Calculated properties

Q: What does MACE-MPA-0 (machine-learned potential) give for PdRh$_3$ (space group I4/mmm)?
A: The volume is 14.4 Å^3/atom.

Task: estimate the HISS result for a (111) thin film of CmPd$_3$ (around 7 Å in thickness) (remark: not the ground state).
Answer: DOS near E$_F$ (about ±0.2 eV) 0.218 states/eV per atom, spin polarisation near the Fermi level 14.53 % and maximum site-projected spin moment 6.868 μ_B

Q: What does AM05 give for a Bi atom occupying a W lattice site (Bi$_{\mathrm{W}}$) (5-fold site) in W$_2$La$_2$O$_9$ (space group P$\bar{1}$) (substitution level 1/4)?
A: The calculated E$_{gap}$ (HOMO-LUMO) is 0.432 eV.

Q: What does r2SCAN give for ordered Zr$_2$Se$_{0.5}$S$_{0.5}$ (space group C2/m)?
A: The enthalpy of mixing ΔH$_{mix}$ from the P63/mmc end members Zr$_2$S and Zr$_2$Se is 10.39 meV per atom.

Q: What does PBEsol give for a neutral Au monovacancy (V$_{\mathrm{Au}}$) (next to 4 Al, 6 Au, 1 Mg and 3 Sc) in Al$_2$Au$_4$ScMg (space group R$\bar{3}$m) (32-atom host supercell, chemical potentials taken from the elemental phases)?
A: The ΔE$_f$ is 0.98 eV.

Q: What does PBEsol give for the (10-10) surface of Zr6CO2 (space group P-31m) (14.6 Å film)?
A: The surface energy γ is 1.74 J/m^2.

Q: What does PET-OMat-S (machine-learned potential) give for Ba6FeCoC8 (space group P-1)?
A: The volume is 21.5 Å^3/atom.

Q: What does r2SCAN+rVV10 give for a neutral Fe monovacancy (V$_{\mathrm{Fe}}$) in Fe$_3$As (space group Pm$\bar{3}$n) (32-atom cell, Fe-rich growth conditions)?
A: The ΔE$_f$ is 0.72 eV.